When the reaction Ru(PhEt)(Et-chd·H)* + H2 → RuH(PhEt)* + Et-chd·H2 on amorphous SiO2 with 4.1 OH per nm², carrying the product of O-H* + Ru(PhEt)(Et-chd) → O-Ru(PhEt)(Et-chd·H)* (1.45 nm² cell, gas at 10 Pa) is calculated with transition-state theory on optB88-vdW//r2SCAN+rVV10 (remark: not checked against measurements; a higher saddle may lie on the way; a lower path may exist; one patch of a glass that a learned potential made; the precursor's own reaction is doubtful; the slab has a lower form), the Arrhenius activation energy of the surface reaction starting from the adsorbed state at 250 °C is 0.84 eV, the log10 of the first-order rate constant for reaction of the adsorbed species, in s⁻¹, at 250 °C is 3.5, the log10 of the back-reaction rate constant in s⁻¹ at 250 °C is 2.5 and the log10 of the reaction probability per surface collision at 250 °C is -9.5. We ran transition-state theory on ωB97M-V//r2SCAN+rVV10 on the reaction RuCpEt(CO)2 → RuC9H10O2* (in which the surface's Si-N bond parts; RuCpEt(CO)2 = dicarbonyl(cyclopentadienyl)(ethyl)ruthenium) on non-crystalline Si3N4 with 4.3 surface NH2 and 4.3 surface NH per square nanometer (supercell area 1.16 nm², p_gas = 10 Pa) (remark: r2SCAN+rVV10 missed its lab check on sticking probabilities; its edge-sharing tetrahedra may be unusually reactive; one patch of a glass that a learned potential made; the slab has a lower form) and found that its Arrhenius activation energy of the surface reaction starting from the adsorbed state at 250 °C is 1.28 eV, its log10 of the first-order rate constant for reaction of the adsorbed species, in s⁻¹, at 250 °C is -1.3, its log10 of the back-reaction rate constant in s⁻¹ at 250 °C is 0.7 and its log10 of the forward rate per site in s⁻¹ at 250 °C, ignoring the reverse reaction is -7.5.